Computed values

Compound, Space group, Case, Theory, Mean of the two principal surface stresses (tension positive) [N/m]
scheelite-type NaReO4(001) surface, -, "top layer 2 O, then NaRe", DFT-r2SCAN, 0.6
Zn2Ti3O8, C2/m, "(100) surface, ending in Zn over 4 O", DFT-r2SCAN, -0.5
LiRuIn2(100) surface, Fm-3m, "top layer a half-occupied layer of In, then LiRu", DFT-r2SCAN, 1.1
SrCa6Ag2(001) surface, C2/m, "top layer a half-occupied layer of Sr, then Ca", DFT-r2SCAN, 0.3
La3Cu2Sn2(001) surface, Immm, "top layer La, then Sn", DFT-r2SCAN, 0.4
Co8Pt3(010) surface, C2/m, "top layer Co8Pt3, then Co8Pt3", DFT-r2SCAN, 1.5
Ta2C(100) surface, Pnma, "top layer Ta, then C", DFT-r2SCAN, 2.0
wurtzstannite Cu2CdGeS4(110) surface, -, "top layer CdS, then CuS", DFT-r2SCAN, -0.3
Pb2NbO2(SeO3)2Cl(10-2) surface, P2_1, "top layer O (out of OSe), then Se (out of OSe) and O", DFT-r2SCAN, 0.4
anapaite (Ca2Fe(PO4)2·4H2O), -, "(001) face, top layer O, then OH", r2SCAN+U, 0.9
Sr2BiIrO6(010) surface, P2_1/c, "top layer O, then O and Sr", DFT-r2SCAN, -0.7
Lu3Cu4Si4(100) surface, Immm, "top layer Lu3Cu4Si4, then Lu3Cu4Si4", DFT-r2SCAN, 1.6